{"compound": "Rh2Ho", "space_group": "No. 227", "method": "r2SCAN", "imaginary part of the interband dielectric function at 0.5 eV": 81, "imaginary part of the interband dielectric function at 0.75 eV": 74, "imaginary part of the interband dielectric function at 1 eV": 61, "imaginary part of the interband dielectric function at 1.25 eV": 47, "imaginary part of the interband dielectric function at 1.5 eV": 49, "imaginary part of the interband dielectric function at 2 eV": 24}
{"compound": "In5Rh2Hf4", "space_group": "No. 10", "method": "r2SCAN", "ρλ figure of merit along the worst transport axis [×10⁻¹⁶ Ω m²]": 50.7}
{"compound": "PtLa2Si3", "space_group": "No. 69", "method": "r2SCAN", "ρλ figure of merit along the worst transport axis [×10⁻¹⁶ Ω m²]": 24.8}
{"compound": "double perovskite Ti2FeCaO6", "method": "r2SCAN+U", "hole eff. mass (ab plane) [mₑ]": 13, "hole effective mass along the c axis [mₑ]": 9.7}
{"compound": "PuAg2SrCl8", "space_group": "No. 2", "method": "r2SCAN+U", "nearest-neighbour Ag–Cl distance [Å]": 2.59, "nearest-neighbour Pu–Cl distance [Å]": 2.62, "nearest-neighbour Sr–Cl distance [Å]": 2.80}
{"compound": "IrHBr4", "space_group": "No. 15", "method": "HSE06", "computed Eg [eV]": 3.02}
{"compound": "AlIr2MgCa2", "space_group": "No. 72", "method": "r2SCAN", "density of states at the Fermi level [per eV per atom]": 0.25}
{"compound": "Cu2YBaO5", "space_group": "No. 123", "method": "r2SCAN", "nearest-neighbour Cu–O distance [Å]": 1.96, "nearest-neighbour Y–O distance [Å]": 2.39, "nearest-neighbour Ba–O distance [Å]": 2.73}
{"compound": "scheelite-type lead tungstate", "method": "r2SCAN with spin–orbit coupling", "valence-band spin splitting Δv [meV]": 0.00, "spin-splitting parameter α of the valence band [eV Å]": 0.00, "spin splitting ΔCB [meV]": 0.00, "k-linear conduction-band spin-splitting coefficient [eV Å]": 0.00}
{"compound": "InMg2AgTe4", "space_group": "No. 121", "method": "r2SCAN+rVV10 shifted to the HSE06 gap", "computed absorption onset relative to the band gap [eV]": 0.02, "direct optical absorption onset E_onset at 10 μm⁻¹ [eV]": 2.69, "direct contribution to the absorption coefficient at 589 nm [per μm]": 1.6, "maximum theoretical PV efficiency for a 0.5-micrometer-thick absorber (direct absorption only) [%]": 20.5}
{"compound": "TiCr3K3O8", "space_group": "No. 166", "method": "r2SCAN+U", "E(VB) − E(VB−1) in the spin channel of the valence-band maximum [eV]": 0.05}
{"compound": "Co2Fe3SbP6O24", "space_group": "No. 1", "method": "HSE06", "computed Eg [eV]": 3.81}
{"compound": "Yb2CaO4", "space_group": "No. 62", "method": "r2SCAN", "total magnetic moment per atom [Bohr magnetons per atom]": 0.29}
{"compound": "C10H15LiO2S", "space_group": "No. 2", "method": "r2SCAN+rVV10", "C45 [GPa]": 1.9, "C46 [GPa]": 0.0, "C56 [GPa]": 0.9}
{"compound": "K2Fr2OI2", "space_group": "No. 139", "method": "r2SCAN+rVV10", "I quadrupolar coupling constant CQ (absolute value) [MHz]": 22.1, "maximum iodine nuclear quadrupole resonance (NQR) frequency [MHz]": 6.62}
{"compound": "Mn17Sc2", "space_group": "No. 1", "method": "r2SCAN", "maximum local spin magnetic moment μ_spin within a sphere [Bohr magnetons]": 3.73}